Computed values

Task: estimate the ωB97M-V/SMD//B3LYP-D4 result for the second transition state in the aqueous cleavage of the Si-N bond of Si(NH2)3-N(SiH3)2 (a cluster model of silicon nitride) by two HF (3 further explicit waters, etchant at 1 mol/L, its parts already together, associative path; at this point: 2 H transfers).
Answer: Si-N Wiberg bond order (bond to the leaving group) 0.72, intrinsic atomic orbital charge on the central Si 1.76 e and intrinsic atomic orbital charge on the leaving N -1.32 e

Q: What does ωB97M-V/SMD//B3LYP-D4 give for the second transition state in the aqueous cleavage of the Si-N bond of SiH2(NH2)-NHSiH3 (a cluster model of hydrogen-rich nitride or polysilazane) by HF2⁻ (3 further explicit waters, etchant at 1 mol/L, associative path; at this point: Si-F forms)?
A: The Si-N Wiberg bond order (bond to the leaving group) is 0.73, the intrinsic atomic orbital charge on the central Si is 1.29 e, the intrinsic atomic orbital charge on the leaving N is -1.20 e and the Si-F Wiberg bond order (forming bond) is 0.14.

Task: estimate the ωB97M-V/SMD//B3LYP-D4 result for the first transition state of the Si-N bond-breaking wet-etch reaction of SiF₃-N(SiH₃)₂ (SiN_x cluster model) with aqueous H₂F₃⁻ (3 further explicit waters, etchant at 1 mol/L, associative path; at this point: Si-F forms).
Answer: Si-N Wiberg bond order (bond to the leaving group) 0.82, intrinsic atomic orbital charge on the central Si 2.03 e, intrinsic atomic orbital charge on the leaving N -1.35 e and Si-F Wiberg bond order (forming bond) 0.13

Q: What does ωB97M-V/SMD//B3LYP-D4 give for the first intermediate in Si–N bond rupture by aqueous OH⁻ attack on a Si(NH₂)₃–NHCH₃ cluster representing SiCN (3 further explicit waters, etchant at 1 mol/L, associative path; at this point: adduct)?
A: The Si-N Wiberg bond order (bond to the leaving group) is 0.54, the intrinsic atomic orbital charge on the central Si is 1.69 e, the intrinsic atomic orbital charge on the leaving N is -0.80 e and the Si-O Wiberg bond order (new bond) is 0.51.

Task: estimate the ωB97M-V/SMD//B3LYP-D4 result for the first transition state of the Si-N bond-breaking wet-etch reaction of Si(NH₂)₃-NH₂ (SiN_x cluster model) with aqueous H₂F₃⁻ (3 further explicit waters, etchant at 1 mol/L, associative path; at this point: Si-F forms).
Answer: Si-N Wiberg bond order (bond to the leaving group) 0.52, intrinsic atomic orbital charge on the central Si 1.76 e, intrinsic atomic orbital charge on the leaving N -0.79 e and Si-F Wiberg bond order (forming bond) 0.15

Q: What does ωB97M-V/SMD//B3LYP-D4 give for TS2 of the aqueous Si(OH)₂F-NHSiH₃ + H2O reaction assisted by H₃PO₄ (Si–N cleavage, cluster model of SiN_x) (3 further explicit waters, etchant at 1 mol/L, associative path; at this point: H transfer)?
A: The Si-N Wiberg bond order (bond to the leaving group) is 0.62, the intrinsic atomic orbital charge on the central Si is 1.90 e and the intrinsic atomic orbital charge on the leaving N is -1.09 e.

Q: What does ωB97M-V/SMD//B3LYP-D4 give for the first transition state in the aqueous cleavage of the Si-N bond of SiF-NH at a corner of the cage Si4(NH)6, whose other corners bear H (a cluster model of silicon nitride) by HF with H3O⁺ (3 further explicit waters, etchant at 1 mol/L, its parts already together, associative path; at this point: Si-F forms and 2 H transfers)?
A: The Si-N Wiberg bond order (bond to the leaving group) is 0.56, the intrinsic atomic orbital charge on the central Si is 1.84 e, the intrinsic atomic orbital charge on the leaving N is -0.97 e and the Si-F Wiberg bond order (forming bond) is 0.15.

Q: What does ωB97M-V/SMD//B3LYP-D4 give for the first intermediate in the aqueous cleavage of the Si-N bond of Si(NHSiH3)2F-NHSiH3 (a cluster model of silicon nitride) by F⁻ with NH4⁺ (3 further explicit waters, etchant at 1 mol/L, its parts already together, associative path; at this point: adduct)?
A: The Si-N Wiberg bond order (bond to the leaving group) is 0.68, the intrinsic atomic orbital charge on the central Si is 1.81 e and the intrinsic atomic orbital charge on the leaving N is -1.16 e.

Q: What does ωB97M-V/SMD//B3LYP-D4 give for the first intermediate in the aqueous cleavage of the Si-N bond of Si(NHSiH3)(OH)2-NHSiH3 (a cluster model of silicon nitride) by water (helped by H3PO4) (3 further explicit waters, etchant at 1 mol/L, associative path; at this point: adduct)?
A: The Si-N Wiberg bond order (bond to the leaving group) is 0.43, the intrinsic atomic orbital charge on the central Si is 1.80 e and the intrinsic atomic orbital charge on the leaving N is -0.93 e.

Q: What does ωB97M-V/SMD//B3LYP-D4 give for TS3 for H₂SO₄-assisted Si–N hydrolysis of Si(OH)₃-NH₂ (Si3N4 cluster model) in water (3 further explicit waters, etchant at 1 mol/L, its parts already together, associative path; at this point: Si-N breaks and H transfer)?
A: The Si-N Wiberg bond order (bond to the leaving group) is 0.19, the intrinsic atomic orbital charge on the central Si is 1.91 e and the intrinsic atomic orbital charge on the leaving N is -0.82 e.

Task: estimate the ωB97M-V/SMD//B3LYP-D4 result for the sixth transition state in the aqueous cleavage of the Si-N bond of Si(NH2)F2-NHSiH3 (a cluster model of silicon nitride) by F⁻ (3 further explicit waters, etchant at 1 mol/L, associative path; at this point: H transfer).
Answer: Si-N Wiberg bond order (bond to the leaving group) 0.38, intrinsic atomic orbital charge on the central Si 1.90 e and intrinsic atomic orbital charge on the leaving N -0.94 e

Q: What does ωB97M-V/SMD//B3LYP-D4 give for the silicon nitride cluster model Si(NH₂)₃-NHSi(OH)₃ at the first transition state of its H₃PO₄-facilitated Si–N hydrolysis in water (3 further explicit waters, etchant at 1 mol/L, associative path; at this point: Si-O forms)?
A: The Si-N Wiberg bond order (bond to the leaving group) is 0.79, the intrinsic atomic orbital charge on the central Si is 1.74 e, the intrinsic atomic orbital charge on the leaving N is -1.21 e and the Si-O Wiberg bond order (forming bond) is 0.17.

Q: What does ωB97M-V/SMD//B3LYP-D4 give for the first transition state in the aqueous cleavage of the Si-N bond of Si(NHSiH3)2(NH2)-NH2 (a cluster model of silicon nitride) by acid hydrolysis with H3O⁺ (3 further explicit waters, etchant at 1 mol/L, associative path; at this point: Si-O forms) (remark: the vibrations don't confirm a saddle)?
A: The Si-N Wiberg bond order (bond to the leaving group) is 0.82, the intrinsic atomic orbital charge on the central Si is 1.75 e, the intrinsic atomic orbital charge on the leaving N is -1.00 e and the Si-O Wiberg bond order (forming bond) is 0.11.

Task: estimate the ωB97M-V/SMD//B3LYP-D4 result for the second intermediate in the aqueous cleavage of the Si-N bond of Si(OH)-NH at a corner of the cage Si4(NH)6, whose other corners bear H (a cluster model of silicon nitride) by F⁻ (3 further explicit waters, etchant at 1 mol/L, associative path; at this point: adduct).
Answer: Si-N Wiberg bond order (bond to the leaving group) 0.40, intrinsic atomic orbital charge on the central Si 1.80 e, intrinsic atomic orbital charge on the leaving N -0.98 e and Si-F Wiberg bond order (new bond) 0.49

Q: What does ωB97M-V/SMD//B3LYP-D4 give for the first intermediate in the aqueous cleavage of the Si-N bond of Si(NH2)3-NHSiH3 (a cluster model of silicon nitride) by acid hydrolysis with H3O⁺ (3 further explicit waters, etchant at 1 mol/L, associative path; at this point: adduct)?
A: The Si-N Wiberg bond order (bond to the leaving group) is 0.74, the intrinsic atomic orbital charge on the central Si is 1.72 e, the intrinsic atomic orbital charge on the leaving N is -1.19 e and the Si-O Wiberg bond order (new bond) is 0.41.

Q: What does ωB97M-V/SMD//B3LYP-D4 give for the third transition state in the aqueous cleavage of the Si-N bond of Si(NH2)2(OH)-NHSiH3 (a cluster model of silicon nitride) by water (3 further explicit waters, in pure water, associative path; at this point: H transfer)?
A: The Si-N Wiberg bond order (bond to the leaving group) is 0.51, the intrinsic atomic orbital charge on the central Si is 1.77 e and the intrinsic atomic orbital charge on the leaving N is -1.04 e.

Q: What does ωB97M-V/SMD//B3LYP-D4 give for the second intermediate in the aqueous cleavage of the Si-N bond of SiF3-NHSi(OH)3 (a cluster model of silicon nitride) by HF with H3O⁺ (3 further explicit waters, etchant at 1 mol/L, its parts already together, associative path; at this point: adduct)?
A: The Si-N Wiberg bond order (bond to the leaving group) is 0.46, the intrinsic atomic orbital charge on the central Si is 2.07 e and the intrinsic atomic orbital charge on the leaving N is -0.98 e.

Q: What does ωB97M-V/SMD//B3LYP-D4 give for the second intermediate in the aqueous cleavage of the Si-N bond of Si(NH2)2F-NHSiH3 (a cluster model of silicon nitride) by HF with H3PO4 (3 further explicit waters, etchant at 1 mol/L, its parts already together, associative path; at this point: adduct)?
A: The Si-N Wiberg bond order (bond to the leaving group) is 0.85, the intrinsic atomic orbital charge on the central Si is 1.91 e and the intrinsic atomic orbital charge on the leaving N is -1.18 e.

Task: estimate the ωB97M-V/SMD//B3LYP-D4 result for the fourth transition state in the aqueous cleavage of the Si-N bond of SiF3-NH2 (a cluster model of silicon nitride) by H3PO4 (3 further explicit waters, etchant at 1 mol/L, associative path; at this point: Si-N breaks and 4 H transfers).
Answer: Si-N Wiberg bond order (bond to the leaving group) 0.15, intrinsic atomic orbital charge on the central Si 1.98 e and intrinsic atomic orbital charge on the leaving N -0.84 e

Q: What does ωB97M-V/SMD//B3LYP-D4 give for the fifth transition state in the aqueous cleavage of the Si-N bond of Si(NHSiH3)2F-NHSiH3 (a cluster model of silicon nitride) by HF with H3O⁺ (3 further explicit waters, etchant at 1 mol/L, its parts already together, associative path; at this point: 2 H transfers)?
A: The Si-N Wiberg bond order (bond to the leaving group) is 0.60, the intrinsic atomic orbital charge on the central Si is 1.82 e and the intrinsic atomic orbital charge on the leaving N is -1.14 e.

Task: estimate the ωB97M-V/SMD//B3LYP-D4 result for the first transition state in the aqueous cleavage of the Si-N bond of Si(NHSiH3)2(OH)-NHSiH3 (a cluster model of silicon nitride) by HF with acetic acid (3 further explicit waters, etchant at 1 mol/L, its parts already together, associative path; at this point: Si-F forms).
Answer: Si-N Wiberg bond order (bond to the leaving group) 0.55, intrinsic atomic orbital charge on the central Si 1.80 e, intrinsic atomic orbital charge on the leaving N -0.96 e and Si-F Wiberg bond order (forming bond) 0.12

Task: estimate the ωB97M-V/SMD//B3LYP-D4 result for the first transition state in the aqueous cleavage of the Si-N bond of Si(NH2)3-NHSiH3 (a cluster model of silicon nitride) by HF with H3O⁺ (3 further explicit waters, etchant at 1 mol/L, its parts already together, associative path; at this point: Si-F forms).
Answer: Si-N Wiberg bond order (bond to the leaving group) 0.90, intrinsic atomic orbital charge on the central Si 1.79 e, intrinsic atomic orbital charge on the leaving N -1.16 e and Si-F Wiberg bond order (forming bond) 0.12

Q: What does ωB97M-V/SMD//B3LYP-D4 give for the second transition state in the aqueous cleavage of the Si-N bond of Si(OH)3-NHSi(OH)3 (a cluster model of silicon nitride) by H3PO4 (3 further explicit waters, etchant at 1 mol/L, associative path; at this point: Si-N breaks)?
A: The Si-N Wiberg bond order (bond to the leaving group) is 0.27, the intrinsic atomic orbital charge on the central Si is 1.89 e and the intrinsic atomic orbital charge on the leaving N is -0.99 e.

Task: estimate the ωB97M-V/SMD//B3LYP-D4 result for the second transition state in the aqueous cleavage of the Si-N bond of Si(SiH3)2(NH2)-NHSiH3 (a cluster model of silicon-rich nitride) by acid hydrolysis with H3O⁺ (3 further explicit waters, etchant at 1 mol/L, associative path; at this point: 2 H transfers).
Answer: Si-N Wiberg bond order (bond to the leaving group) 0.70, intrinsic atomic orbital charge on the central Si 0.93 e and intrinsic atomic orbital charge on the leaving N -1.06 e

Q: What does ωB97M-V/SMD//B3LYP-D4 give for the first transition state in the aqueous cleavage of the Si-N bond of Si(OSiH3)2(NH2)-NHSiH3 (a cluster model of silicon oxynitride) by OH⁻ (3 further explicit waters, etchant at 1 mol/L, associative path; at this point: Si-O forms)?
A: The Si-N Wiberg bond order (bond to the leaving group) is 0.77, the intrinsic atomic orbital charge on the central Si is 1.82 e, the intrinsic atomic orbital charge on the leaving N is -1.19 e and the Si-O Wiberg bond order (forming bond) is 0.10.

Q: What does ωB97M-V/SMD//B3LYP-D4 give for the third transition state in the aqueous cleavage of the Si-N bond of Si(NH2)2F-NHSiH3 (a cluster model of silicon nitride) by HF with HCl (3 further explicit waters, etchant at 1 mol/L, its parts already together, associative path; at this point: Si-O forms)?
A: The Si-N Wiberg bond order (bond to the leaving group) is 0.53, the intrinsic atomic orbital charge on the central Si is 1.89 e, the intrinsic atomic orbital charge on the leaving N is -0.94 e and the Si-O Wiberg bond order (forming bond) is 0.09.

Task: estimate the ωB97M-V/SMD//B3LYP-D4 result for the second transition state in the aqueous cleavage of the Si-N bond of SiF3-NHSiH3 (a cluster model of silicon nitride) by F⁻ with NH4⁺ (3 further explicit waters, etchant at 1 mol/L, its parts already together, associative path; at this point: Si-O forms).
Answer: Si-N Wiberg bond order (bond to the leaving group) 0.72, intrinsic atomic orbital charge on the central Si 1.97 e, intrinsic atomic orbital charge on the leaving N -1.20 e and Si-O Wiberg bond order (forming bond) 0.14

Q: What does ωB97M-V/SMD//B3LYP-D4 give for the first transition state in the aqueous cleavage of the Si-N bond of Si(OH)3-N(SiH3)2 (a cluster model of silicon nitride) by HF2⁻ with NH4⁺ (3 further explicit waters, etchant at 1 mol/L, its parts already together, associative path; at this point: Si-F forms and H transfer)?
A: The Si-N Wiberg bond order (bond to the leaving group) is 0.74, the intrinsic atomic orbital charge on the central Si is 1.86 e, the intrinsic atomic orbital charge on the leaving N is -1.33 e and the Si-F Wiberg bond order (forming bond) is 0.16.

Q: What does ωB97M-V/SMD//B3LYP-D4 give for the fifth transition state in the aqueous cleavage of the Si-N bond of Si(NH2)2F-NHSiH3 (a cluster model of silicon nitride) by F⁻ (6 further explicit waters, etchant at 1 mol/L, associative path; at this point: Si-F forms and H transfer)?
A: The Si-N Wiberg bond order (bond to the leaving group) is 0.70, the intrinsic atomic orbital charge on the central Si is 1.82 e, the intrinsic atomic orbital charge on the leaving N is -1.20 e and the Si-F Wiberg bond order (forming bond) is 0.11.

Task: estimate the ωB97M-V/SMD//B3LYP-D4 result for the third transition state in the aqueous cleavage of the Si-N bond of Si(OH)3-NH2 (a cluster model of silicon nitride) by NH2OH (by its O) (3 further explicit waters, etchant at 1 mol/L, associative path; at this point: Si-N breaks).
Answer: Si-N Wiberg bond order (bond to the leaving group) 0.15, intrinsic atomic orbital charge on the central Si 1.90 e and intrinsic atomic orbital charge on the leaving N -0.82 e

Task: estimate the ωB97M-V/SMD//B3LYP-D4 result for the third intermediate in the aqueous cleavage of the Si-N bond of Si(NH2)2F-NHSiH3 (a cluster model of silicon nitride) by H2SO4 (3 further explicit waters, etchant at 1 mol/L, its parts already together, associative path; at this point: adduct).
Answer: Si-N Wiberg bond order (bond to the leaving group) 0.80, intrinsic atomic orbital charge on the central Si 1.85 e, intrinsic atomic orbital charge on the leaving N -1.19 e and Si-O Wiberg bond order (new bond) 0.73

Task: estimate the ωB97M-V/SMD//B3LYP-D4 result for the first transition state for Si-N bond cleavage in the silicon nitride cluster model SiF₃-N(SiH₃)₂ by H₃PO₄ in water (3 further explicit waters, etchant at 1 mol/L, associative path; at this point: Si-O forms).
Answer: Si-N Wiberg bond order (bond to the leaving group) 0.81, intrinsic atomic orbital charge on the central Si 2.02 e, intrinsic atomic orbital charge on the leaving N -1.35 e and Si-O Wiberg bond order (forming bond) 0.14